Relaxed structures from a DFT study of vanadium (V, which isn't a vacancy) on Ga's site in GaAlAs2 (P-4m2)

They can include metastable forms and reference structures, such as a clean host or a free molecule. Learned potentials proposed many of the starting structures, and made any amorphous part.

A periodic cell (Al12As24Ga11V, charge +2), relaxed in r2SCAN with forces of up to 0.10 eV/Å left:
48
Lattice="-4.0142 -8.0284 -5.6691 4.0142 -8.0284 5.6691 -8.0284 4.0142 5.6691" pbc="T T T"
V -4.021 -8.019 -5.642
Al -6.051 -6.04 -2.823
As -2.022 -12.024 -1.423
As -6.013 -8.035 -1.42
As -2.014 -8.028 -1.409
As -6.03 -4.021 -1.441
As -2.031 -4.017 -1.428
Ga -4.024 -12.026 0.002
Ga -4.022 -8.034 0.014
Ga -7.997 -4.031 0.038
Ga -4.032 -4.035 0.003
As 0.001 -14.055 1.368
As -4.02 -10.045 1.433
As 0.002 -10.024 1.443
As -8.021 -6.046 1.416
As -4.011 -6.029 1.416
As 0.007 -6.031 1.434
As -8.017 -2.003 1.408
As -4.022 -2.019 1.407
As -0.006 -1.981 1.359
Al -6.038 -10.002 2.818
Al -2.015 -10.038 2.836
Al -10.005 -5.999 2.837
Al -6.008 -6.015 2.825
Al -2.009 -6.011 2.827
Al -10.001 -2.026 2.837
Al -6.018 -2.029 2.831
Al -2.046 -2 2.844
As -5.994 -8.021 4.239
As -1.993 -8.023 4.224
As -6.02 -4.023 4.244
As -1.994 -4.01 4.23
As -6.013 -0.017 4.236
As -6.102 -12.05 4.301
As 2.058 -8.018 4.308
Ga -8.012 -7.964 5.609
Ga -4.005 -4.01 5.644
Ga -8.026 -0.06 5.612
Ga -3.991 -8.025 5.664
Ga -0.051 -8.024 5.717
Ga -8.015 -4.015 5.659
Ga -4.011 -0.011 5.658
As -4.008 -6.011 7.067
As -0.014 -5.998 7.096
As -4.01 -2.018 7.072
Al -2.03 -6.061 8.488
Al -5.992 -6.046 8.484
Al -5.993 -1.961 8.487

A periodic cell (Al12As24Ga11V, atomic moments summing to 1.8 μB), relaxed in r2SCAN:
48
Lattice="-4.0142 -8.0284 -5.6691 4.0142 -8.0284 5.6691 -8.0284 4.0142 5.6691" pbc="T T T"
V -4.015 -8.028 -5.645
Al -6.027 -6.013 -2.827
As -2.009 -12.049 -1.425
As -6.021 -8.029 -1.428
As -2.004 -8.025 -1.433
As -6.02 -4.008 -1.422
As -2.006 -4.004 -1.425
Ga -4.009 -8.027 -0.009
Ga -8.023 -4.016 0.002
Ga -4.011 -4.011 0
As -0.001 -14.022 1.431
As -4.008 -10.033 1.409
As -0.002 -10.031 1.417
As -8.026 -6.027 1.416
As -4.012 -6.022 1.413
As -0.002 -6.029 1.415
As -8.026 -2.007 1.419
As -4.015 -2.005 1.419
As -0.001 -2.036 1.432
Al -6.012 -10.038 2.823
Al -2.009 -10.036 2.832
Al -10.029 -6.029 2.837
Al -6.018 -6.021 2.826
Al -2.008 -6.021 2.83
Al -10.03 -1.995 2.835
Al -6.019 -2.011 2.83
Al -2.013 -2.017 2.842
As -6.021 -12.045 4.241
As -6.017 -8.029 4.231
As -2.012 -8.029 4.237
As 2.004 -8.028 4.245
As -6.021 -4.017 4.238
As -2.014 -4.022 4.248
As -6.018 -0.002 4.233
Ga -8.024 -8.016 5.653
Ga -4.015 -8.032 5.663
Ga -0.01 -8.029 5.667
Ga -8.028 -4.015 5.659
Ga -4.018 -4.016 5.671
Ga -0.002 -4.014 5.666
Ga -8.022 -0.013 5.656
Ga -4.014 -0.003 5.662
As -4.017 -6.026 7.081
As 0 -6.021 7.085
As -4.013 -2.007 7.085
Al -6.022 -6.02 8.494
Al -2.006 -6.023 8.493
Al -6.022 -2.006 8.494

A periodic cell (Al12As24Ga11V, charge -2, atomic moments summing to 2.9 μB), relaxed in r2SCAN:
48
Lattice="-4.0142 -8.0284 -5.6691 4.0142 -8.0284 5.6691 -8.0284 4.0142 5.6691" pbc="T T T"
Al -2.015 -10.062 -2.822
Al -5.984 -5.995 -2.844
Al -2.019 -5.986 -2.822
As -2.003 -12.077 -1.424
As -6.02 -8.018 -1.434
As -1.994 -8.023 -1.443
As -5.986 -3.991 -1.418
As -1.975 -3.978 -1.418
Ga -0.021 -12.105 0.037
Ga -8.019 -8.026 0
Ga -4 -8.026 -0.017
Ga -0.01 -8.028 -0.001
Ga -8.013 -4.005 -0.026
Ga -3.984 -3.985 -0.002
Ga 0.012 -3.962 0.046
As -4.01 -10.037 1.394
As -0.01 -10.047 1.391
As -8.031 -6.014 1.423
As -4.016 -6.014 1.409
As -0.015 -6.015 1.397
As -8.031 -2.011 1.433
As -4.003 -1.987 1.425
As 0.019 -14.081 1.457
As 0.026 -1.985 1.466
Al -6.001 -10.076 2.831
Al -2.006 -10.032 2.824
Al 1.982 -10.011 2.822
Al 1.978 -6.054 2.825
Al -6.026 -6.034 2.832
Al -2.014 -6.026 2.831
Al -6.014 -1.993 2.833
Al -1.972 -2.009 2.829
As -5.979 -12.046 4.237
As -6.05 -8.047 4.233
As -2.054 -8.031 4.236
As 1.942 -8.034 4.203
As -6.026 -4.015 4.238
As -2.024 -4.024 4.247
As -6.02 0.012 4.246
Ga -0.007 -8.03 5.631
Ga -4.049 -8.041 5.664
Ga -4.018 -4.028 5.679
Ga 0.001 -4.04 5.664
As -4.018 -6.035 7.096
As 0.016 -6.041 7.084
As -4.019 -2.011 7.092
Al -1.979 -5.991 8.503
V -4.044 -4.022 11.285

A periodic cell (Al12As24Ga11V, charge -4), relaxed in r2SCAN:
48
Lattice="-4.0142 -8.0284 -5.6691 4.0142 -8.0284 5.6691 -8.0284 4.0142 5.6691" pbc="T T T"
Al -2.022 -10.052 -2.826
Al -5.94 -6.006 -2.833
Al -2.018 -5.983 -2.836
As -1.948 -8.013 -1.458
As -2.005 -12.089 -1.438
As -6.007 -8.011 -1.408
As -5.996 -4 -1.426
As -1.992 -3.978 -1.43
Ga -8.082 -4 -0.064
Ga -3.989 -12.072 0.031
Ga -8.02 -8.013 -0.007
Ga -3.947 -8.025 -0.003
Ga 0.014 -8.025 0.039
Ga -4.003 -3.982 0.014
Ga -0.012 -12.184 0.055
Ga -0.008 -3.868 0.086
As -0.009 -10.093 1.335
As 0.032 -14.228 1.398
As -3.998 -10.042 1.411
As -8.032 -6.01 1.421
As -4.006 -6.004 1.431
As -0.011 -5.972 1.358
As -8.029 -2.007 1.426
As 0.03 -1.809 1.417
As -4.001 -2.012 1.472
Al -1.961 -10.04 2.818
Al -6.031 -6.036 2.834
Al -1.972 -6.024 2.837
Al -6.029 -1.985 2.849
Al -5.997 -10.115 2.855
Al -1.929 -2.008 2.855
As 1.892 -8.058 4.078
As -6.048 -8.057 4.22
As -6.019 -4.016 4.238
As -6.185 -12.043 4.344
As -1.986 -8.04 4.254
As -1.99 -4.028 4.261
As -6.042 0.02 4.252
Ga -4.019 -8.045 5.643
V 3.791 -8.025 5.558
Ga 0.067 -8.028 5.707
Ga -4 -4.028 5.676
As -4.009 -6.046 7.077
As 0.01 -6.022 7.139
As -4.005 -2 7.072
Al -6.046 -6.058 8.437
Al -6.042 -2.012 8.455
Al -2 -5.956 8.55

A periodic cell (Al12As24Ga11V, charge -4, atomic moments summing to 2.2 μB), relaxed in r2SCAN with forces of up to 0.11 eV/Å left:
48
Lattice="-4.0142 -8.0284 -5.6691 4.0142 -8.0284 5.6691 -8.0284 4.0142 5.6691" pbc="T T T"
Al -2.01 -10.056 -2.807
Al -5.972 -6.005 -2.836
Al -2.008 -5.996 -2.808
As -1.996 -12.093 -1.444
As -6.006 -8.018 -1.419
As -1.971 -8.025 -1.426
As -5.983 -3.988 -1.425
As -1.971 -3.963 -1.447
Ga -8.005 -8.023 0.017
Ga -3.978 -8.015 0.024
Ga 0.009 -8.032 0.05
Ga -8.007 -4.006 -0.009
Ga -3.972 -3.981 0.017
Ga -0.003 -12.154 0.058
Ga 0.028 -3.911 0.054
As -4.019 -10.05 1.394
As -0.042 -10.085 1.37
As -8.036 -6.019 1.433
As -4.028 -5.998 1.426
As -0.043 -5.981 1.366
As -8.034 -2.011 1.44
As -4.006 -1.992 1.444
As 0.025 -14.159 1.46
As 0.032 -1.909 1.459
Al -6.003 -10.087 2.829
Al -2.008 -10.03 2.822
Al -6.026 -6.031 2.835
Al -2.007 -6.032 2.826
Al 1.957 -6.036 2.776
Al -6.014 -1.995 2.838
Al -1.956 -1.996 2.833
As 1.877 -8.035 4.112
As -6.043 -8.053 4.219
As -2.044 -8.032 4.239
As -6.026 -4.014 4.238
As -1.997 -4.028 4.227
As -6.006 0.02 4.233
As -6.022 -12.042 4.274
V 3.881 -8.036 5.57
Ga -4.038 -8.043 5.672
Ga 0.02 -8.032 5.674
Ga -3.994 -4.026 5.671
Ga 0.022 -4.047 5.678
As -4.023 -6.025 7.085
As 0.015 -6.034 7.097
As -4.026 -2.015 7.083
Al -6.063 -6.017 8.441
Al -1.986 -5.976 8.507

A periodic cell (Al12As24Ga11V, charge -3, atomic moments summing to 3.2 μB), relaxed in r2SCAN:
48
Lattice="-4.0142 -8.0284 -5.6691 4.0142 -8.0284 5.6691 -8.0284 4.0142 5.6691" pbc="T T T"
Al -5.981 -5.993 -2.866
Al -2.034 -10.069 -2.838
Al -2.033 -5.991 -2.845
As -1.994 -8.024 -1.466
As -2.005 -12.078 -1.424
As -6.019 -8.017 -1.446
As -5.982 -3.99 -1.43
As -1.968 -3.991 -1.422
Ga -0.031 -12.084 0.05
Ga -8.014 -8.033 0.007
Ga -3.993 -8.023 -0.026
Ga -0.013 -8.032 -0.005
Ga -8.005 -4.006 -0.029
Ga -3.979 -3.982 -0.009
Ga 0.006 -3.982 0.051
As 0.016 -14.06 1.425
As -4.02 -10.032 1.382
As -0.019 -10.03 1.4
As -8.034 -6.014 1.425
As -4.021 -6.01 1.404
As -0.015 -6.035 1.4
As -8.03 -2.01 1.431
As -4.006 -1.985 1.418
As 0.012 -2.021 1.445
Al -2.017 -10.026 2.816
Al -6.027 -6.031 2.834
Al -2.016 -6.029 2.826
Al -6.011 -1.985 2.832
Al -1.97 -2.019 2.819
Al -5.998 -10.063 2.851
Al 1.973 -10.003 2.85
Al 1.976 -6.074 2.854
As -5.959 -12.029 4.234
As -6.058 -8.033 4.245
As -2.069 -8.031 4.233
As 1.989 -8.045 4.229
As -6.023 -4.01 4.236
As -2.028 -4.028 4.245
As -6.021 0.01 4.256
Ga 0.005 -8.026 5.604
Ga -4.051 -8.023 5.674
Ga -4.015 -4.027 5.69
Ga 0.002 -4.044 5.665
As -4.027 -6.028 7.118
As 0.001 -6.049 7.082
As -4.02 -2.013 7.111
Al -1.988 -5.981 8.532
V -3.989 -4.036 11.301

A periodic cell (Al12As24Ga11V, charge -1, atomic moments summing to 2.4 μB), relaxed in r2SCAN:
48
Lattice="-4.0142 -8.0284 -5.6691 4.0142 -8.0284 5.6691 -8.0284 4.0142 5.6691" pbc="T T T"
Al -2.034 -10.057 -2.822
Al -6.027 -5.994 -2.805
Al -2.033 -5.987 -2.819
As -1.998 -12.068 -1.426
As -6.031 -8.022 -1.421
As -2 -8.021 -1.438
As -6.028 -3.988 -1.398
As -2.001 -3.986 -1.412
Ga 0 -12.07 0.018
Ga -4.006 -8.02 -0.018
Ga -0.005 -8.028 -0.004
V -11.936 -4.009 0.009
Ga -8.047 -3.998 -0.005
Ga -4.008 -3.994 0.011
Ga 0 -3.985 0.025
As -3.994 -10.03 1.385
As 0.006 -10.038 1.408
As -8.05 -6.017 1.422
As -4.015 -6.019 1.415
As 0.001 -6.023 1.41
As -8.05 -1.998 1.431
As -4.013 -1.992 1.428
As -0.031 -14.034 1.479
As -0.034 -2.016 1.476
Al -6 -10.034 2.785
Al -2.003 -10.038 2.826
Al 2.001 -10.011 2.836
Al 1.999 -6.057 2.839
Al -6.032 -6.024 2.823
Al -2.005 -6.027 2.83
Al -6.028 -1.999 2.826
Al -2.015 -2.026 2.866
As -5.954 -12.047 4.132
As -6.035 -8.038 4.221
As -2.016 -8.036 4.231
As -6.028 -4.014 4.234
As -6.033 0.009 4.234
As 2.048 -8.038 4.259
As -2.024 -4.039 4.261
Ga -4.027 -8.04 5.647
Ga 0.028 -8.041 5.625
Ga -4.026 -4.03 5.676
Ga 0.007 -4.034 5.662
Ga -4.026 0.004 5.665
As -4.027 -6.043 7.078
As 0.025 -6.047 7.067
As -4.027 -2.008 7.078
Al -1.986 -6.032 8.453

A periodic cell (Al12As24Ga11V, charge +1, atomic moments summing to 1 μB), relaxed in r2SCAN:
48
Lattice="-4.0142 -8.0284 -5.6691 4.0142 -8.0284 5.6691 -8.0284 4.0142 5.6691" pbc="T T T"
V -4.021 -8.024 -5.639
Al -6.035 -6.029 -2.825
As -2.021 -12.036 -1.43
As -6.014 -8.034 -1.423
As -2.015 -8.029 -1.42
As -6.016 -4.017 -1.432
As -2.017 -4.012 -1.441
Ga -4.02 -12.033 0.001
Ga -4.018 -8.032 0.011
Ga -8.003 -4.022 0.016
Ga -4.013 -4.022 -0.004
As -0.006 -14.031 1.377
As -4.015 -10.043 1.432
As 0 -10.021 1.43
As -8.021 -6.033 1.416
As -4.008 -6.023 1.415
As 0.004 -6.037 1.425
As -8.02 -2.006 1.415
As -4.016 -2.014 1.412
As 0.002 -2.023 1.368
Al -6.032 -10.028 2.829
Al -2.008 -10.035 2.84
Al -10.021 -6.01 2.83
Al -6.011 -6.017 2.825
Al -2.006 -6.02 2.831
Al -10.02 -2.018 2.827
Al -6.016 -2.02 2.831
Al -2.022 -2.004 2.836
As -6.011 -8.025 4.235
As -2.009 -8.026 4.239
As -6.02 -4.019 4.24
As -1.998 -4.013 4.232
As -6.013 -0.009 4.234
As -6.051 -12.052 4.3
As 2.016 -8.021 4.3
Ga -8.025 -7.98 5.627
Ga -8.027 -0.05 5.625
Ga -4.009 -8.027 5.666
Ga -0.037 -8.023 5.698
Ga -8.023 -4.015 5.657
Ga -4.007 -4.008 5.652
Ga -4.011 -0.006 5.663
As -4.012 -6.012 7.072
As -0.009 -6.004 7.099
As -4.012 -2.014 7.08
Al -6.004 -6.023 8.489
Al -2.024 -6.036 8.496
Al -6.007 -1.991 8.493

A periodic cell (Al24As48Ga23V, atomic moments summing to 1.8 μB), relaxed in r2SCAN:
96
Lattice="8.0284 0 -11.3381 4.0142 12.0426 -5.6691 8.0284 4.0142 11.3381" pbc="T T T"
Al 10.035 10.031 -14.168
As 10.035 8.024 -12.759
As 10.034 12.043 -12.759
As 14.048 12.042 -12.763
Ga 12.043 8.029 -11.338
Ga 8.028 12.038 -11.339
Ga 12.042 12.043 -11.339
As 8.029 2.027 -9.909
As 8.03 6.029 -9.91
As 12.046 6.02 -9.917
As 8.033 10.03 -9.918
As 12.047 10.036 -9.918
As 16.054 14.045 -9.922
Al 6.021 2.013 -8.497
Al 10.039 2.012 -8.5
Al 10.04 6.024 -8.503
Al 6.025 10.036 -8.511
Al 10.04 10.037 -8.506
Al 14.053 10.037 -8.505
As 6.024 4.022 -7.089
As 10.038 4.018 -7.089
As 6.026 8.03 -7.093
As 10.034 8.033 -7.094
As 14.05 8.031 -7.092
As 6.033 12.043 -7.096
As 10.042 12.044 -7.092
As 14.053 12.043 -7.091
Ga 8.03 4.012 -5.668
Ga 12.043 4.015 -5.668
Ga 4.017 8.018 -5.672
Ga 8.029 8.03 -5.67
Ga 12.041 8.03 -5.675
Ga 8.039 12.043 -5.667
Ga 12.047 12.044 -5.67
Ga 16.058 12.042 -5.67
As 4.023 2.009 -4.255
As 12.039 6.025 -4.253
As 8.03 2.006 -4.246
As 4.018 6.016 -4.247
As 8.028 6.021 -4.248
As 4.016 10.021 -4.241
As 8.033 10.034 -4.247
As 12.044 10.035 -4.25
As 16.056 10.036 -4.247
As 12.044 14.05 -4.248
As 16.059 14.051 -4.25
Al 2.017 2.007 -2.843
Al 6.023 2.01 -2.834
Al 10.038 2.007 -2.834
Al 2.008 6.02 -2.837
Al 6.024 6.021 -2.833
Al 10.035 6.026 -2.835
Al 14.045 6.022 -2.84
Al 6.026 10.03 -2.831
Al 10.039 10.036 -2.835
Al 14.049 10.036 -2.834
Al 14.052 14.052 -2.838
As 2.008 4.013 -1.426
As 6.019 4.015 -1.42
As 10.027 4.017 -1.426
As 14.046 4.015 -1.425
As 6.024 8.026 -1.417
As 10.036 8.03 -1.421
As 14.049 8.028 -1.424
As 10.036 12.044 -1.423
As 14.049 12.045 -1.425
V 0.005 0.002 0.008
Ga 4.011 4.012 0
Ga 8.025 4.015 0.001
Ga 12.033 4.017 -0.006
Ga 8.03 8.027 0.003
Ga 12.042 8.028 0
Ga 16.057 8.045 -0.003
Ga 8.025 12.041 -0.006
Ga 12.041 12.041 -0.001
Ga 16.055 12.042 -0.003
As 4.019 2.008 1.424
As 8.031 6.021 1.423
As 12.045 6.021 1.421
As 8.031 10.037 1.421
As 12.041 10.035 1.421
As 12.042 14.051 1.418
Al 6.025 2.009 2.836
Al 6.023 6.024 2.835
Al 10.039 6.022 2.835
Al 10.036 10.038 2.835
Al 14.049 10.039 2.833
Al 10.031 14.051 2.828
As 6.022 4.017 4.247
As 10.037 4.015 4.246
As 10.034 8.03 4.246
As 10.036 12.046 4.247
Ga 8.03 4.017 5.667
Ga 8.027 8.028 5.67
Ga 12.042 8.03 5.664
As 8.03 6.022 7.092

A periodic cell (Al24As48Ga23V, charge -1, atomic moments summing to 2.4 μB), relaxed in r2SCAN:
96
Lattice="8.0284 0 -11.3381 4.0142 12.0426 -5.6691 8.0284 4.0142 11.3381" pbc="T T T"
Al 10.067 10.027 -14.186
As 10.039 8.018 -12.768
As 10.037 12.039 -12.768
As 14.044 12.04 -12.766
Ga 8.044 8.019 -11.354
Ga 8.024 4.016 -11.304
Ga 12.043 8.025 -11.344
Ga 8.044 12.037 -11.338
Ga 12.037 12.046 -11.343
As 8.03 6.038 -9.913
As 12.041 6.018 -9.917
As 8.053 10.015 -9.947
As 12.052 10.034 -9.919
As 16.062 14.041 -9.918
As 7.995 2.082 -9.816
Al 6.006 2.036 -8.465
Al 10.023 2.029 -8.483
Al 6.026 6.03 -8.496
Al 10.036 6.025 -8.499
Al 6.053 10.018 -8.54
Al 10.042 10.041 -8.512
Al 14.057 10.038 -8.502
As 6.082 11.999 -7.175
As 6.006 4.042 -7.065
As 10.052 4.03 -7.069
As 6.015 8.034 -7.091
As 10.034 8.038 -7.094
As 14.048 8.028 -7.09
As 10.06 12.043 -7.088
As 14.072 12.046 -7.086
Ga 4.013 4.028 -5.655
Ga 8.028 4.021 -5.666
Ga 8.02 8.035 -5.674
Ga 12.036 8.027 -5.67
Ga 8.028 12.029 -5.699
Ga 12.063 12.042 -5.67
Ga 16.084 12.05 -5.661
Ga 12.05 4.022 -5.647
Ga 4.023 8.051 -5.632
As 4.026 2.013 -4.261
As 4.014 10.06 -4.261
As 8.034 2.009 -4.247
As 4.011 6.019 -4.236
As 8.023 6.029 -4.243
As 12.046 6.033 -4.237
As 8.021 10.035 -4.245
As 12.045 10.033 -4.245
As 16.061 10.032 -4.246
As 12.044 14.049 -4.244
As 16.069 14.061 -4.247
Al 2.028 1.983 -2.848
Al 6.025 2.005 -2.837
Al 10.042 2.012 -2.834
Al 2.01 6.005 -2.826
Al 6.017 6.018 -2.827
Al 10.031 6.022 -2.831
Al 14.046 5.993 -2.816
Al 5.991 10.023 -2.844
Al 10.029 10.032 -2.84
Al 14.053 10.029 -2.831
Al 14.062 14.05 -2.839
As 1.993 3.993 -1.419
As 6.012 4.008 -1.416
As 10.027 4.017 -1.417
As 14.074 4.002 -1.416
As 6.033 8.026 -1.414
As 10.043 8.029 -1.417
As 14.058 8.023 -1.418
As 10.032 12.041 -1.428
As 14.052 12.041 -1.425
V 0.083 0.098 0.008
Ga 3.998 4.002 0.001
Ga 8.021 4.012 -0.001
Ga 12.067 4.018 -0.031
Ga 8.035 8.024 0.008
Ga 12.054 8.023 0.008
Ga 8.018 12.044 -0.009
Ga 12.04 12.042 -0.004
As 4 1.993 1.42
As 8.031 6.017 1.43
As 12.047 6.015 1.426
As 8.035 10.037 1.422
As 12.047 10.036 1.423
As 12.049 14.044 1.418
Al 6.011 2.007 2.828
Al 6.018 6.019 2.837
Al 10.045 6.022 2.837
Al 10.041 10.044 2.842
Al 10.039 14.068 2.842
As 10.045 4.013 4.249
As 6.021 4.013 4.251
As 10.037 8.032 4.251
As 10.056 12.048 4.25
Ga 8.036 4.011 5.67
Ga 8.028 8.021 5.674
As 8.028 6.017 7.095

A periodic cell (Al24As48Ga23V, charge +1, atomic moments summing to 1.1 μB), relaxed in r2SCAN:
96
Lattice="8.0284 0 -11.3381 4.0142 12.0426 -5.6691 8.0284 4.0142 11.3381" pbc="T T T"
As 10.037 8.032 -12.768
As 10.037 12.043 -12.751
As 14.051 12.046 -12.749
Ga 12.04 8.036 -11.342
Ga 12.044 12.043 -11.328
As 8.02 2.002 -9.959
As 8.03 6.029 -9.922
As 12.044 6.027 -9.925
As 8.029 10.04 -9.908
As 12.041 10.036 -9.915
As 16.057 14.059 -9.909
Al 10.048 1.998 -8.499
Al 10.04 6.021 -8.512
Al 10.039 10.029 -8.498
Al 14.049 10.036 -8.505
As 6.022 4.012 -7.097
As 10.024 4.013 -7.1
As 6.032 8.022 -7.098
As 10.039 8.021 -7.09
As 14.047 8.031 -7.093
As 10.042 12.043 -7.097
As 14.044 12.042 -7.093
As 6.018 12.038 -7.047
Ga 8.024 4.006 -5.67
Ga 12.04 4.008 -5.679
Ga 8.036 8.023 -5.671
Ga 12.046 8.027 -5.668
Ga 12.043 12.047 -5.668
Ga 16.047 12.038 -5.674
Ga 8.066 12.039 -5.645
As 4.017 6.013 -4.252
As 8.033 6.016 -4.256
As 12.037 6.011 -4.25
As 4.022 10.043 -4.291
As 12.04 10.037 -4.253
As 16.054 10.036 -4.252
As 4.013 1.999 -4.244
As 8.029 2.006 -4.243
As 8.032 10.027 -4.245
As 16.054 14.042 -4.247
As 12.041 14.053 -4.248
Al 6.022 2.013 -2.831
Al 10.034 2.008 -2.829
Al 6.028 6.022 -2.844
Al 10.034 6.025 -2.835
Al 14.051 6.034 -2.847
Al 6.037 10.045 -2.824
Al 10.041 10.037 -2.831
Al 14.046 10.041 -2.844
Al 14.044 14.05 -2.834
Al 18.051 14.061 -2.83
As 2.013 4.019 -1.427
As 6.019 4.022 -1.424
As 10.026 4.018 -1.424
As 14.056 4.022 -1.377
As 6.013 8.028 -1.43
As 10.03 8.031 -1.424
As 14.037 8.033 -1.428
As 10.035 12.045 -1.422
As 14.045 12.042 -1.424
V 0.002 0.001 0
Ga 4.019 4.019 -0.001
Ga 8.021 4.017 0.001
Ga 12.006 4.014 0.022
Ga 8.024 8.03 -0.006
Ga 12.032 8.034 -0.002
Ga 16.053 8.061 -0.03
Ga 8.039 12.044 0.009
Ga 12.038 12.041 -0.004
Ga 16.048 12.053 -0.007
As 4.016 2.013 1.421
As 8.024 6.024 1.417
As 12.035 6.029 1.422
As 8.025 10.034 1.418
As 12.039 10.038 1.418
As 12.041 14.056 1.414
Al 6.025 2.009 2.837
Al 6.019 6.027 2.83
Al 10.026 6.029 2.835
Al 14.031 6.012 2.842
Al 10.031 10.035 2.826
Al 14.047 10.031 2.822
Al 10.045 14.041 2.828
Al 14.04 14.037 2.825
As 6.018 4.019 4.24
As 10.032 4.018 4.24
As 10.029 8.034 4.248
As 10.029 12.042 4.245
Ga 12.045 12.01 5.641
Ga 8.024 4.018 5.655
Ga 12.031 4.01 5.668
Ga 8.02 8.032 5.666
Ga 12.033 8.021 5.662
As 8.026 6.018 7.084
Al 10.026 6.033 8.495
Al 10.033 10.039 8.491

A periodic cell (Al12As24Ga11V, charge +2), relaxed in HSE06:
48
Lattice="-4.0142 -8.0284 -5.6691 4.0142 -8.0284 5.6691 -8.0284 4.0142 5.6691" pbc="T T T"
V -4.017 -8.02 -5.636
Al -6.053 -6.052 -2.832
As -2.032 -12.023 -1.429
As -6.008 -8.035 -1.418
As -2.014 -8.028 -1.404
As -6.037 -4.03 -1.449
As -2.041 -4.02 -1.44
Ga -4.034 -12.02 0.001
Ga -4.019 -8.032 0.023
Ga -7.997 -4.031 0.05
Ga -4.038 -4.036 0
As -0.003 -1.981 1.336
As -0.002 -14.062 1.351
As -4.024 -10.044 1.443
As 0.01 -10.027 1.445
As -8.027 -6.045 1.423
As -4.01 -6.024 1.422
As 0.018 -6.024 1.44
As -8.02 -2.001 1.41
As -4.021 -2.028 1.413
Al -6.047 -10.012 2.824
Al -2.012 -10.04 2.837
Al -10.014 -5.99 2.833
Al -6.011 -6.018 2.827
Al -2.005 -6.011 2.828
Al -10.005 -2.036 2.83
Al -6.021 -2.024 2.832
Al -2.037 -1.988 2.833
As -5.989 -8.029 4.235
As -1.983 -8.024 4.226
As -6.021 -4.022 4.237
As -1.998 -4.001 4.219
As -6.001 -0.009 4.232
As -6.109 -12.049 4.323
As 2.072 -8.021 4.333
Ga -8.015 -7.961 5.591
Ga -4.008 -4.008 5.639
Ga -8.026 -0.063 5.587
Ga -3.986 -8.028 5.66
Ga -0.048 -8.027 5.735
Ga -8.012 -4.012 5.661
Ga -4.005 -0.009 5.664
As -4.009 -6.011 7.062
As -0.021 -5.99 7.099
As -4.011 -2.02 7.072
Al -2.041 -6.051 8.494
Al -5.983 -6.042 8.49
Al -5.984 -1.97 8.497

A periodic cell (Al12As24Ga11V, charge +2, net moment 2 μB), relaxed in HSE06:
48
Lattice="-4.0142 -8.0284 -5.6691 4.0142 -8.0284 5.6691 -8.0284 4.0142 5.6691" pbc="T T T"
V -4.02 -8.024 -5.641
Al -6.041 -6.03 -2.837
As -2.021 -12.029 -1.419
As -6.007 -8.033 -1.419
As -2.015 -8.03 -1.417
As -6.02 -4.021 -1.43
As -2.025 -4.019 -1.441
Ga -4.011 -8.036 0
Ga -8.004 -4.021 0.006
Ga -4.017 -4.025 -0.018
As -0.022 -14.027 1.381
As -4.019 -10.04 1.45
As 0.007 -10.019 1.438
As -8.021 -6.035 1.419
As -4.008 -6.022 1.431
As 0.006 -6.029 1.431
As -8.028 -2.008 1.415
As -4.017 -2.022 1.42
As 0.019 -2.031 1.368
Al -6.035 -10.035 2.841
Al -2.002 -10.033 2.833
Al -10.02 -6.014 2.823
Al -6.014 -6.024 2.822
Al -2.001 -6.022 2.825
Al -10.03 -2.022 2.815
Al -6.022 -2.016 2.821
Al -2.012 -1.995 2.812
As -6.006 -8.024 4.247
As -6.025 -4.017 4.244
As -2 -4.001 4.234
As -6.008 -0.016 4.243
As -6.038 -12.065 4.295
As -2.007 -8.026 4.252
As 2.012 -8.007 4.301
Ga -8.022 -7.978 5.626
Ga -4.012 -4.01 5.634
Ga -8.03 -0.05 5.614
Ga -4.007 -8.018 5.663
Ga -0.031 -8.024 5.694
Ga -8.024 -4.012 5.659
Ga -0.009 -4.003 5.659
Ga -4.004 -0.015 5.652
As -4.013 -6.004 7.086
As -0.015 -6.005 7.102
As -4.011 -2.018 7.093
Al -6.003 -6.016 8.498
Al -2.023 -6.038 8.499
Al -6.009 -1.99 8.494

A periodic cell (Al12As24Ga11V, charge +1, net moment 1 μB), relaxed in HSE06:
48
Lattice="-4.0142 -8.0284 -5.6691 4.0142 -8.0284 5.6691 -8.0284 4.0142 5.6691" pbc="T T T"
V -4.021 -8.024 -5.639
Al -6.035 -6.029 -2.825
As -2.021 -12.036 -1.43
As -6.014 -8.034 -1.423
As -2.015 -8.029 -1.42
As -6.016 -4.017 -1.432
As -2.017 -4.012 -1.441
Ga -4.02 -12.033 0.001
Ga -4.018 -8.032 0.011
Ga -8.003 -4.022 0.016
Ga -4.013 -4.022 -0.004
As -0.006 -14.031 1.377
As -4.015 -10.043 1.432
As 0 -10.021 1.43
As -8.021 -6.033 1.416
As -4.008 -6.023 1.415
As 0.004 -6.037 1.425
As -8.02 -2.006 1.415
As -4.016 -2.014 1.412
As 0.002 -2.023 1.368
Al -6.032 -10.028 2.829
Al -2.008 -10.035 2.84
Al -10.021 -6.01 2.83
Al -6.011 -6.017 2.825
Al -2.006 -6.02 2.831
Al -10.02 -2.018 2.827
Al -6.016 -2.02 2.831
Al -2.022 -2.004 2.836
As -6.011 -8.025 4.235
As -2.009 -8.026 4.239
As -6.02 -4.019 4.24
As -1.998 -4.013 4.232
As -6.013 -0.009 4.234
As -6.051 -12.052 4.3
As 2.016 -8.021 4.3
Ga -8.025 -7.98 5.627
Ga -8.027 -0.05 5.625
Ga -4.009 -8.027 5.666
Ga -0.037 -8.023 5.698
Ga -8.023 -4.015 5.657
Ga -4.007 -4.008 5.652
Ga -4.011 -0.006 5.663
As -4.012 -6.012 7.072
As -0.009 -6.004 7.099
As -4.012 -2.014 7.08
Al -6.004 -6.023 8.489
Al -2.024 -6.036 8.496
Al -6.007 -1.991 8.493
